## moncheite (PtTe2)
r2SCAN+D4 results
calculated ΔE (lowest direct gap − fundamental gap, free-standing 1L): 0.53 eV
depth of the highest occupied state below the vacuum level in an isolated layer: 4.88 eV
vacuum level difference across the freestanding monolayer: 0.00 eV
calculated ΔEg (free-standing 1L − bulk): 0.81 eV
net magnetic moment per unit area of a freestanding monolayer: 0 μB per nm²

## orthorhombic ThGeTe4 (Cmc21, #36)
r2SCAN+rVV10 results
calculated ΔE (lowest direct gap − fundamental gap, free-standing 1L): 0.08 eV
depth of the highest occupied state below the vacuum level in an isolated layer: 5.50 eV
vacuum level difference across the freestanding monolayer: 0.00 eV
calculated ΔEg (free-standing 1L − bulk): 0.41 eV
net magnetic moment per unit area of a freestanding monolayer: 0 μB per nm²

## CdI2-type HfS2, orbitals: Hf S
r2SCAN+D3 results
calculated ΔE (lowest direct gap − fundamental gap, free-standing 1L): 0.76 eV
depth of the highest occupied state below the vacuum level in an isolated layer: 6.71 eV
vacuum level difference across the freestanding monolayer: 0.00 eV
calculated ΔEg (free-standing 1L − bulk): 0.31 eV
net magnetic moment per unit area of a freestanding monolayer: 0 μB per nm²